We ran GGA-PBEsol on HfRhPb (Pnma, no. 62) (on the lattice of HfRhGe) and found that its bulk modulus B is 298 GPa.
We ran GGA-PBEsol on EuCuSF (P4/nmm, no. 129) (-1% uniaxial strain along [001]) and found that its net magnetic moment μ is 1.75 μ_B/atom.
When Fe13CoIr2 (P4/mmm) is calculated with GGA-PBEsol, the cell parameter a is 5.711 Å, the unit-cell edge length c is 5.678 Å, the mass density is 10.48 g cm⁻³ and the average nearest-neighbor distance is 2.441 Å.
When MnBeZn2S4 (I-42m, no. 121) (on the lattice of MgBeZn2S4) is calculated with r²SCAN, the average nearest-neighbor distance is 2.222 Å and the average of the 4 shortest interatomic distances from the Mn site is 2.420 Å.
When InGa6N4Sb3 (Cm, no. 8) is calculated with BEEF-vdW (remark: doubtful: it includes the strain energy of another functional's geometry), the enthalpy of formation is 0.06 eV per atom.
When Gd2Mn2O7 (C2/m, no. 12) (-3.6% uniaxial strain along [100], other dimensions held) is calculated with r²SCAN, the net magnetic moment μ is 1.82 μ_B/atom.
We ran vdW-DF-C09 on Ag3CuSe2 (R32, no. 155) (-1.5% biaxial strain in the (11-20) plane) and found that its volume is 20.8 Å^3/atom.
We ran vdW-DF2 on Sc5Pt4Li (P4/mmm) (-2.4% biaxial strain in the (001) plane, other dimensions held) and found that its density of electronic states g(E) within roughly 0.2 eV on either side of the Fermi level is 0.833 states/eV per atom.
When La2CoIr3B4C2 (P-4m2, no. 115) is calculated with PBEsol+DMFT, the largest long-lived d-shell local moment in the paramagnetic state is 0.508 μB, the maximum short-time (τ = 0) d-shell moment is 1.484 μB and the quasi-particle mass in units of the bare band mass is 1.391.
We ran HSE06+BSE on Ca6W2N6O (R-3, no. 148) (at 9 GPa) and found that its electron–hole binding energy of the lowest direct excitonic state is 0.367 eV.
We ran GGA-PBEsol on YTaN2O (P4mm) (remark: doubtful: it relaxed to a cell whose proportions differ from the given one's by over 8%) and found that its enthalpy of formation is -1.98 eV per atom.
When HfTaCr2C4 (R-3m, no. 166) is calculated with PET-OMat-S (machine-learned potential), the lowest q = 0 optical phonon frequency ν_opt (minus sign if imaginary) is 68.24 cm⁻¹.